Simulation summary

We ran ωB97M-V/SMD//B3LYP-D4 on the second transition state in the aqueous cleavage of the Zr-N bond of ZrF3-NH2 (a cluster model of the oxidised surface of a nitride of Zr) by HF with H3O⁺ (3 further explicit waters, etchant at 1 mol/L, its parts already together, a path on which the metal first binds the new group; at this point: Zr-N breaks and H transfer) and found that its Zr-N WBO (bond to leaving group) is 0.10, its IAO atomic charge at the Zr centre is 1.90 e and its IAO charge q(N) of the leaving atom is -0.84 e.